Crystal & Space group & System & Functional & Remark & Substitutional energy [eV] \\
\hline
D023 hafnium trialuminide & - & Mo at the Hf position, 1 in 10 & LDA & - & 1.12 \\
3R-gallium selenide & - & Bi at the Se position (site 2 of 2), 1 in 14 & PET-OMat-S+D3(BJ) (machine-learned potential) & - & 2.00 \\
Co-Cu-Al compound CoCuAl₂ & P4/mmm, tetragonal & Cd at the Al position, 1 in 16 & PBEsol & doubtful: the cells may be in different spin or electronic states, so their differences needn't come from the stated change & 1.52 \\
Pt-Ni-Al compound PtNi₃Al₄ & C2/m, monoclinic & Pb at the Pt position, 1 in 4 & PBEsol & doubtful & 4.61 \\
NbWS₃Se & P3m1, trigonal & Bi at the Nb position, 1 in 4 & PBE+D3(BJ) & - & 4.82 \\
Sr2CuAsO6 & Fm-3m & Sn substituting for As, 1 in 4 & r²SCAN & doubtful: it includes the strain energy of another functional's geometry & 0.20 \\
mercury aluminum sulfide (Hg₃Al₂S₆) & R3, rhombohedral & Sn at the Al position (site 1 of 2), 1 in 6 & PBEsol & doubtful & 2.19 \\
hexagonal Ag2O & P-3m1 & Cd substituting for Ag, 1 in 18 & r²SCAN+D3(BJ) & doubtful: it includes the strain energy of another functional's geometry & -1.61 \\